Within PBEsol, the band of the Si-N stretch of NH2 bonded to Hf and Si (mixed with the motion of the slab's own bonds; 2 modes per cell) at the reacting site after the step N-H* + HfCl4 → N-HfCl3* + HCl on α-cristobalite SiO2(101) with a surface NH2 density of 4.9 nm⁻² (cell covering 1.6 square nanometres) (remark: such values missed their lab check in r2SCAN+rVV10; one of several forms of this termination; the product may have lower forms) is found to have a harmonic wavenumber (intensity-weighted mean) of 814 cm-1. The band of the rock of GeH3 bonded to Ge (4 modes per cell) at the reacting site after the step Ge2H6(g) → GeH3* + GeH3* (at neighbouring atoms of two dimers in one row (bare Ge and bare Ge)) on otherwise H-passivated Si(001)-(2×1) surface (cell covering 2.4 square nanometres) was studied in r2SCAN+rVV10 (remark: the product may have lower forms), where its harmonic wavenumber (intensity-weighted mean) equals 458 cm-1 and its harmonic wavenumber with D in place of H equals 336 cm-1.